formula; symmetry; case; method; remark; specific surface energy [J m⁻²]
BaMg₉Ag₂; I4₁/amd, no. 141; (3 2 1) slab; r²SCAN; -; 0.82
Fe₃Al₂Si₃; P-1, no. 2; (0 1 0) slab, no spin; r²SCAN+rVV10; -; 2.24
CO2; Pa-3; (100) surface; r²SCAN+rVV10; -; 0.14
HfCuSi₂; P4/nmm, no. 129; (1 1 3) slab; r²SCAN; -; 1.73
Hf₃Te₄; P6₃/m, no. 176; (21-30) slab; r²SCAN; -; 0.69
HgInAlS₄; I-4, no. 82; (2 1 1) slab; r²SCAN+rVV10; perhaps lowered by a distortion; 0.61
La₃Pt₄Al₇; C2/m, no. 12; (1 0 -1) slab; r²SCAN+rVV10; -; 1.42
antiperovskite Ni₃CdN; -; (1 1 1) slab, no spin; r²SCAN; -; 1.65
TiWB2; Amm2; (111) surface; r²SCAN; -; 3.30
Nb₅Si₃; I4/mcm, no. 140; (1 0 1) slab; r²SCAN; -; 2.27
Sr8P5F; I-4; (130) surface; r²SCAN+rVV10; perhaps lowered by a distortion; 0.73
Zn₂In₂O₅; R3m, no. 160; (10-11) slab; r²SCAN; -; 1.11
NbW; Cmmm, no. 65; (1 1 0) slab; r²SCAN+rVV10; -; 3.52
PrPdSb₂; P4/nmm, no. 129; (1 0 1) slab; r²SCAN; -; 0.78
Ag2SiTe2Se; Cmc21; (110) surface; r²SCAN+rVV10; -; 0.32
Ta₂CoSi₂; C2/m, no. 12; (1 1 -2) slab; r²SCAN; -; 2.42
Hf₁₅TaC₈N₈; P1, no. 1; (1 0 -1) slab; r²SCAN; -; 2.67
Co2AuTe4; C2/m; (101) surface, no spin; r²SCAN+rVV10; -; 0.49
HgAu₄Ge₂S₇; Cc, no. 9; (1 1 0) slab; r²SCAN; -; 0.12
Nb₃W₅; Im-3m, no. 229; (2 1 1) slab; r²SCAN; -; 3.38
Ba₂LuAuO₄; P4/mmm, no. 123; (1 1 0) slab; r²SCAN; may be polar; 1.59
Sr₂PdIn₆; P-3m1, no. 164; (10-10) slab; r²SCAN; -; 0.57
Y₂AlH₂; Cmcm, no. 63; (0 6 1) slab; r²SCAN; -; 0.98
Zr₅C₃As₂; R-3m, no. 166; (01-15) slab; r²SCAN; -; 1.79
perovskite LaTiO₃; Pnma, no. 62; (1 0 0) slab; r²SCAN+rVV10; -; 1.45
NbV₅C₃; C2/m, no. 12; (2 0 -1) slab; r²SCAN+rVV10; -; 3.28
Eu₂In₃Al; P3m1, no. 156; (01-13) slab; r²SCAN; -; 0.88
TiSn15H64; P1; (1-20) surface; r²SCAN+rVV10; -; 0.08
Mn₃Pt; P6₃/mmc, no. 194; (20-21) slab; r²SCAN; -; 1.61
CuGePTe; R3m, no. 160; (01-12) slab; RPBE; -; 0.13
Mg₄Al₃Os(HPO₄)₄(PO₄)₄·8H₂O; P1, no. 1; (1 1 1) slab; r²SCAN; may be polar; 0.81
AgHgBr₃; Cmc2₁, no. 36; (1 0 0) slab; r²SCAN+D4; -; 0.20